{"compound": "hydroxylated α-cristobalite SiO2(101) with 4.9 single silanols per nm²", "system": "reaction La-O-H* + Hf(NMe2)4 → La-O-Hf(NMe2)3* + HNMe2 (next cycle's ligand exchange; following O-H* + LaCp3 → O-La(C5H5)2* + CpH and then O-La(C5H5)2* + H2O → O-La(C5H5)(OH)* + CpH and then O-La(C5H5)(OH)* + H2O → O-La(OH)2* + CpH; the grafted La is bonded to two O and two OH of the surface), 1.63 nm² cell", "method": "rev-vdW-DF2//r2SCAN+rVV10", "remark": "not checked against measurements; other bonds change too", "reactant adsorption energy (negative if bound) [eV]": -2.32}
{"compound": "H/Si(111) surface, H-covered everywhere but the reaction site", "system": "reaction Ga(CH3)3(g) → Ga(CH3)2* + CH3* (dissociative adsorption) at two neighbouring top atoms (bare Si and bare Si), 1.15 nm² cell", "method": "RPBE//r2SCAN+rVV10", "remark": "not checked against measurements", "reactant adsorption energy (negative if bound) [eV]": 0.12, "overall reaction energy, from the separated reactants to the product [eV]": -2.23}
{"compound": "otherwise hydrogen-terminated Si(001) 2x1 surface", "system": "reaction SiH2Cl2(g) → SiHCl2* + H* (dissociative adsorption; SiHCl2 goes to the Ge atom and H to the Si atom) at the two atoms of one dimer (bare Si and bare Ge), 2.36 nm² cell", "method": "r2SCAN+rVV10", "remark": "not checked against measurements", "reactant adsorption energy (negative if bound) [eV]": -0.39, "overall reaction energy, from the separated reactants to the product [eV]": -2.23}